We ran DD-PBE0 on oxygen interstitial (O_i) in amorphous Ga-Zn oxide with Ga:Zn = 2:1 (remark: a learned potential made the glass; not checked against measurements; a lower hop is often missed) and found that its standard deviation over sites of the lowest single-hop barrier (charge -2, the spare oxide ion moves on) is 0.40 eV. When one impact of a neutral 25 eV Ar atom on fluorinated monoclinic HfO2(-111), with 18.3 F per nm², after 4.6 exchanges per nm² of O for 2 F (incident along the normal, on a line that passes 0.85 Å from F 2.1 Å below the top and 1.61 Å from Hf 2.9 Å below the top, slab at 0 K) is calculated with r²SCAN molecular dynamics (remark: not checked against measurements; the total energy wasn't well conserved; one trajectory, not a mean), the kinetic energy E$_k$ of Ar after scattering from the surface is 1.97 eV and the retained energy fraction of reflected Ar is 7.9 %. We ran DD-PBE0 on oxygen interstitial (O_i) in amorphous Ga-Zn oxide with Ga:Zn = 5:1 (at a site where it rests at charge 0 as a peroxide ion, with O bonded to Ga at 1.98 Å, Zn at 2.02 Å, and O bonded to Ga at 1.89 Å, Zn at 2.06 Å, Fermi level at the conduction band minimum, against ½O2) (remark: a learned potential made the glass; not checked against measurements, and a related check on crystals missed; a single hole may be bound too weakly; one site in one model) and found that its formation energy of the defect in the -1 charge state is -0.83 eV. We ran harmonic transition-state theory on optB88-vdW//rev-vdW-DF2 on the reaction H2O2* → 2 OH* on Rh(111) precovered with 1.3 hfac per nm² (1.57 nm² cell, hfac: hexafluoroacetylacetonate) (remark: the same calculation in rev-vdW-DF2 missed its lab check on clean surfaces' barriers; any barrier to entering the layer is left out; the saddle is mainly another motion than the bond's breaking) and found that its log10 of the probability of reaction per impinging gas molecule at 300 °C, provided the layer does not block it is 0.0. When a 4-atom Mg nanocluster on the (101) face of α-cristobalite SiO$_2$ carrying 2.4 Me3SiO groups/nm² and 2.4 OH groups/nm² (unreacted with the surface) is calculated with r²SCAN+rVV10 (remark: this method missed its lab check; the flat form isn't level), the heaped or upright form energy, taken relative to the flat-lying form is -0.69 eV. We ran PBEsol + non-self-consistent spin-orbit coupling on rescaled r²SCAN geometries on an unsupported (010) film with a thickness of 3.89 nm, made of HfSi$_2$ (hafnium disilicide) (Cmcm) (26 atomic layers, both faces Si-terminated and cut 2.10 Å above the next Hf layer) and found that its density of states at the Fermi level is 0.266 states/(eV atom). When a Ga atom (bonded to 4 O; 3.02 Å from the defect) at an O vacancy holding one H (charge -1; as H on metal; the missing O was bonded to 1 Ga and 3 Zn; nearest metals Zn at 1.5 Å, Ga at 1.7 Å, Zn at 2.0 Å, Zn at 2.3 Å and Ga at 3.4 Å) in a-InGaZnO (In:Ga:Zn = 1:3:6) is calculated with LAK on r²SCAN geometries (remark: such values missed their lab check; a learned potential made the glass; metals trap two of the electrons, and in HSE06 such forms are almost never as stable as charge +1), the ⁷¹Ga quadrupolar coupling constant C_Q is 13.1 MHz. We ran r²SCAN ΔSCF on r²SCAN+rVV10 geometries on a C atom (bonded to 3 H and Si; C-Si 1.86 Å) of intact adsorbed SiMe3Cl on clean (10$\bar{1}$0) surface of β-Si$_3$N$_4$ (coverage 0.76 per nm²) (remark: not checked against measurements; at best metastable, as a reacted form is lower) and found that its C 1s CLS (ref.: C bonded to 3 H and 1 Si in gas-phase TMSCl) is 0.87 eV, its initial-state part of the C 1s shift relative to C bonded to 3 H and Si in gaseous SiMe3Cl is 1.71 eV and its ΔE$_{FS}$(C 1s) relative to C bonded to 3 H and Si in gaseous SiMe3Cl is -0.84 eV.